Simulation summary

Formula & Symmetry & Case & Theory & Remark & Result \\
\hline
Pnma LaScO3(001) on Fm-3m PbS(110) & - & - & r²SCAN+rVV10 with HSE06 band edges & this method missed its lab check & conduction offset (film less substrate) 3.26 eV \\
Y$_2$CoRhAl & Imm2 & - & r²SCAN + spin-orbit coupling & - & magnetic anisotropy constant 0.023 MJ/m³; magnetic anisotropy energy 0.014 meV per magnetic atom \\
Sr$_2$V$_2$O$_7$ & C2/m & O vacancy, crystallographic site 2c, frac. coords. [0, 0, 0.5] & r²SCAN with HSE06 band edges & further charges may be stable & transition level above valence band (+2/+1) 3.24 eV; transition level below conduction band (+2/+1) 1.65 eV \\
MgV$_2$O$_4$ & P-1 & - & DFT (r2SCAN) & - & slowest magnon speed 3.0 km/s \\
Pd3Au3InAl2 & P-62m & 197Au Mössbauer spectrum & DFT (r2SCAN) & - & quadrupole splitting (Au) 0.15 mm/s; field gradient Vzz (Au) 1.27 ×10²¹ V/m²; field gradient's asymmetry (Au) 0.86 \\
LaYPtAu & Amm2 & - & DFT (r2SCAN) & - & field gradient Vzz (Pt) -26.6 ×10²¹ V/m²; field gradient's asymmetry (Pt) 0.55; field gradient Vzz (Au) 20.2 ×10²¹ V/m²; field gradient's asymmetry (Au) 0.19; quadrupole coupling size (Au) 267 MHz; highest NQR line (Au) 134 MHz \\
VPd$_6$Zn & P4/mmm & - & DFT (r2SCAN) & - & mean spins by Hirshfeld partitioning (V) 1.30 μB \\
Fe$_7$GaAl$_4$ & P-3m1 & - & DFT (r2SCAN) & - & spin polarisation at Fermi level -35 % \\
PbTi$_2$O$_6$ & C2/m & p-type carriers & HSE06 + spin-orbit coupling & - & Seebeck coefficient at 600 K (doping 1e+18 per cm³) 755 μV/K; Seebeck coefficient at 600 K (doping 1e+19 per cm³) 556 μV/K; Seebeck coefficient at 600 K (doping 1e+20 per cm³) 358 μV/K; Seebeck coefficient at 600 K (doping 1e+21 per cm³) 168 μV/K \\
TiWO$_4$ & Cmmm & - & r²SCAN+U shifted to the HSE06 gap & - & direct absorption at 589 nm 6.7 per μm \\
AlNS$_2$Cl$_4$ & Pnma & - & r²SCAN+rVV10 shifted to the HSE06 gap & - & Abbe number 6.0 \\
CrFe2Ir9 & P4/mmm & - & r²SCAN + spin-orbit coupling & - & magnetic anisotropy constant -9.61 MJ/m³ \\